Computed values

compound & symmetry & method & position of the main maximum of −Im(1/ε) in TD-DFT [eV] \\
\hline
PtRe$_3$Ru$_4$ & P$\bar{6}$m2 & time-dependent r2SCAN & 30.2 \\
N$_4$OsTc$_7$ & P$\bar{3}$m1 & time-dependent r2SCAN & 30.5 \\
Cu$_4$FeGe$_2$S$_8$Zn & Amm2 & time-dependent r2SCAN & 19.7 \\
V5P9 & Cm & time-dependent r2SCAN & 22.1 \\
S$_5$V$_2$ & P1 & time-dependent r2SCAN & 21.7 \\
B$_6$Mo$_5$ & Cmmm & time-dependent r2SCAN & 26.1 \\
P$_2$V & C2/m & time-dependent r2SCAN & 22.0 \\
PtRuTc$_6$ & P$\bar{6}$m2 & time-dependent r2SCAN & 29.1 \\
B$_4$RuW & P$\bar{6}$m2 & time-dependent r2SCAN & 26.2 \\
Co3Si7 & Im-3m & time-dependent r2SCAN & 21.0 \\
BBe$_2$LiS$_4$ & I$\bar{4}$ & time-dependent r2SCAN & 21.3 \\
OsPtRe$_8$ & P2$_1$/m & time-dependent r2SCAN & 29.2 \\
wurtzite AlP & P6$_3$mc & time-dependent LDA & 16.6 \\
orthorhombic FeS$_2$ & - & time-dependent r2SCAN & 25.1 \\
MgIrB4 & Pbam & time-dependent r2SCAN & 22.8 \\
BLiS$_4$Si & I$\bar{4}$ & time-dependent r2SCAN & 20.4 \\